Computed values

YScIn2N4 [P4mm] (-1% biaxial strain in the (001) plane) was studied in vdW-DF3-opt1, where its volume per atom equals 13 A^3/atom.

Within PET-OMat-S (machine-learned potential), CaScCuTe₃ [P2₁/m, monoclinic] is found to have a shear modulus (VRH average) of 13.46 GPa, a Hill-averaged Young's modulus of 36.02 GPa, a Poisson's ratio (Voigt–Reuss–Hill average) of 0.338, a longitudinal wave speed cL in a polycrystal of 3.213 km s⁻¹, a transverse acoustic velocity vT in polycrystalline form of 1.590 km s⁻¹ and a θD from elastic constants of 175.8 K.